Calculated properties

When GeSb2Te4(0001) (R-3m) on top of La2Zr2O7(110) (Fd-3m) is calculated with r2SCAN+rVV10 with HSE06 band edges, the hole barrier from GeSb2Te4 into La2Zr2O7 is 1.95 eV and the electron barrier from La2Zr2O7 into GeSb2Te4 is -3.37 eV.
When SrCN2(01-12) (R-3m) on top of CuInSe2(110) (I-42d) is calculated with r2SCAN+rVV10 with HSE06 band edges, the hole barrier from SrCN2 into CuInSe2 is -1.75 eV and the electron barrier from CuInSe2 into SrCN2 is 1.91 eV.
We ran r2SCAN+rVV10 with HSE06 band edges on Ibam SiS2(010) on Pnma Sb2Se3(100) and found that its hole barrier from SiS2 into Sb2Se3 is -1.50 eV and its electron barrier from Sb2Se3 into SiS2 is 1.03 eV.
When BaZrO3(110) (Pm-3m) on top of ZrO2(001) (P42/nmc), coincidence cell 3 is calculated with r2SCAN+rVV10 with HSE06 band edges, the hole barrier from BaZrO3 into ZrO2 is 0.101 eV and the electron barrier from ZrO2 into BaZrO3 is -0.912 eV.
We ran r2SCAN+rVV10 with HSE06 band edges on CaS(100) (Fm-3m) on top of PdF4(100) (Fdd2) and found that its hole barrier from CaS into PdF4 is 1.24 eV and its electron barrier from PdF4 into CaS is 1.68 eV.
When P42/nmc ZrO2(001) on P42/mnm MnF2(100), fit 2 is calculated with r2SCAN+rVV10 with HSE06 band edges, the hole barrier from ZrO2 into MnF2 is -1.40 eV and the electron barrier from MnF2 into ZrO2 is -0.525 eV.
We ran r2SCAN+rVV10 with HSE06 band edges on MgWO4(010) (P2/c) on top of HgCdTe2(100) (P-4m2) [zincblende (110)], coincidence cell 2 and found that its hole barrier from MgWO4 into HgCdTe2 is -2.53 eV and its electron barrier from HgCdTe2 into MgWO4 is 1.85 eV.
When Ca2Sn(100) (Pnma) on top of Ba2PCl(01-12) (R-3m) is calculated with r2SCAN+rVV10 with HSE06 band edges, the hole barrier from Ca2Sn into Ba2PCl is 1.56 eV and the electron barrier from Ba2PCl into Ca2Sn is 0.119 eV.
We ran r2SCAN+rVV10 with HSE06 band edges on Ba4Sb2O(001) (I4/mmm) on top of AlAs(110) (F-43m) and found that its hole barrier from Ba4Sb2O into AlAs is 1.23 eV and its electron barrier from AlAs into Ba4Sb2O is 0.203 eV.
When C2/m SrBi2O4(100) on Fm-3m ZrO2(110) is calculated with r2SCAN+rVV10 with HSE06 band edges, the hole barrier from SrBi2O4 into ZrO2 is 0.193 eV and the electron barrier from ZrO2 into SrBi2O4 is -1.27 eV.
We ran r2SCAN+rVV10 with HSE06 band edges on Pbcn BiVO4(010) on Fm-3m PrN(100) (remark: 4f levels left out) and found that its hole barrier from BiVO4 into PrN is -3.11 eV and its electron barrier from PrN into BiVO4 is 0.0244 eV.
When MgF2(101) (P42/mnm) on top of NdBO3(011) (Pnma) is calculated with r2SCAN+rVV10 with HSE06 band edges (remark: 4f levels left out), the hole barrier from MgF2 into NdBO3 is -2.51 eV and the electron barrier from NdBO3 into MgF2 is 0.694 eV.
We ran r2SCAN+rVV10 with HSE06 band edges on MgS(100) (Fm-3m) on top of CsHgF3(100) (Pm-3m) and found that its hole barrier from MgS into CsHgF3 is 1.40 eV and its electron barrier from CsHgF3 into MgS is 2.90 eV.
When YInO3(10-10) (P63cm) on top of YNiBi(100) (F-43m) is calculated with r2SCAN+rVV10 with HSE06 band edges, the hole barrier from YInO3 into YNiBi is -3.55 eV and the electron barrier from YNiBi into YInO3 is -0.193 eV.
We ran r2SCAN+rVV10 with HSE06 band edges on As2Te3(001) (C2/m) on top of CdP2(100) (Pna21) and found that its hole barrier from As2Te3 into CdP2 is 0.252 eV and its electron barrier from CdP2 into As2Te3 is -1.20 eV.
When RbN3(112) (I4/mcm) on top of TiO2(100) (P42/mnm) is calculated with r2SCAN+rVV10 with HSE06 band edges, the hole barrier from RbN3 into TiO2 is 0.710 eV and the electron barrier from TiO2 into RbN3 is 2.89 eV.
We ran r2SCAN+rVV10 with HSE06 band edges on Te2SO7(010) (Pmn21) on top of TiO2(100) (P42/mnm) and found that its hole barrier from Te2SO7 into TiO2 is -1.83 eV and its electron barrier from TiO2 into Te2SO7 is -0.380 eV.
We ran r2SCAN+rVV10 with HSE06 band edges on P63/m Si3N4(11-20) on P42/mnm SnO2(100) and found that its hole barrier from Si3N4 into SnO2 is 2.64 eV and its electron barrier from SnO2 into Si3N4 is 5.58 eV.
We ran r2SCAN+rVV10 with HSE06 band edges on RuSi(100) (P213) on top of HgF2(111) (Fm-3m) and found that its hole barrier from RuSi into HgF2 is 2.21 eV and its electron barrier from HgF2 into RuSi is 0.418 eV.
We ran r2SCAN+rVV10 with HSE06 band edges on P-3m1 CaMg2Bi2(10-11) on I-42d AgInTe2(001) and found that its hole barrier from CaMg2Bi2 into AgInTe2 is 0.768 eV and its electron barrier from AgInTe2 into CaMg2Bi2 is 0.541 eV.
We ran r2SCAN+rVV10 with HSE06 band edges on TmOI(001) (P4/nmm) on top of CuAlTe2(001) (I-42d) (remark: 4f levels left out) and found that its hole barrier from TmOI into CuAlTe2 is -0.543 eV and its electron barrier from CuAlTe2 into TmOI is 1.36 eV.
When HfS2(0001) (P-3m1) on top of BaSnF6(11-20) (R-3) is calculated with r2SCAN+rVV10 with HSE06 band edges, the hole barrier from HfS2 into BaSnF6 is 4.11 eV and the electron barrier from BaSnF6 into HfS2 is -1.80 eV.
When I4/mmm Bi2O2Se(103) on R3m InGaZnO4(11-20) is calculated with r2SCAN+rVV10 with HSE06 band edges, the hole barrier from Bi2O2Se into InGaZnO4 is 1.52 eV and the electron barrier from InGaZnO4 into Bi2O2Se is -0.513 eV.
When SrO(100) (Fm-3m) on top of AlN(10-10) (P63mc), coincidence cell 2 is calculated with r2SCAN+rVV10 with HSE06 band edges, the hole barrier from SrO into AlN is -0.708 eV and the electron barrier from AlN into SrO is -1.58 eV.
We ran r2SCAN+rVV10 with HSE06 band edges on RbN3(001) (I4/mcm) on top of Si(100) (Fd-3m) and found that its hole barrier from RbN3 into Si is -2.13 eV and its electron barrier from Si into RbN3 is 2.31 eV.
When GaN(110) (F-43m) on top of RbCl(100) (Fm-3m) is calculated with r2SCAN+rVV10 with HSE06 band edges, the hole barrier from GaN into RbCl is 2.27 eV and the electron barrier from RbCl into GaN is -1.02 eV.
We ran r2SCAN+rVV10 with HSE06 band edges on Ag2MoO4(110) (Fd-3m) on top of CdTe(110) (F-43m) and found that its hole barrier from Ag2MoO4 into CdTe is -1.03 eV and its electron barrier from CdTe into Ag2MoO4 is 1.17 eV.
When AlInP2(100) (P-4m2) [zincblende (110)] on top of NaCl(100) (Fm-3m), coincidence cell 2 is calculated with r2SCAN+rVV10 with HSE06 band edges, the hole barrier from AlInP2 into NaCl is 3.01 eV and the electron barrier from NaCl into AlInP2 is -1.49 eV.
When Fm-3m K2SnCl6(110) on P42/mnm SnO2(110) is calculated with r2SCAN+rVV10 with HSE06 band edges, the hole barrier from K2SnCl6 into SnO2 is -0.282 eV and the electron barrier from SnO2 into K2SnCl6 is 0.561 eV.
We ran r2SCAN+rVV10 with HSE06 band edges on Bi2Se3(0001) (R-3m) on top of ZrS3(001) (P21/m) and found that its hole barrier from Bi2Se3 into ZrS3 is 0.830 eV and its electron barrier from ZrS3 into Bi2Se3 is -0.915 eV.
When ZrSiO4(110) (I41/amd) on top of Cu3AsS4(110) (Pmn21) is calculated with r2SCAN+rVV10 with HSE06 band edges, the hole barrier from ZrSiO4 into Cu3AsS4 is -3.58 eV and the electron barrier from Cu3AsS4 into ZrSiO4 is 1.94 eV.
When Bi2O2Se(112) (I4/mmm) on top of ScAl3N4(010) (Cm) [wurtzite (11-20)] is calculated with r2SCAN+rVV10 with HSE06 band edges, the hole barrier from Bi2O2Se into ScAl3N4 is 0.806 eV and the electron barrier from ScAl3N4 into Bi2O2Se is -3.29 eV.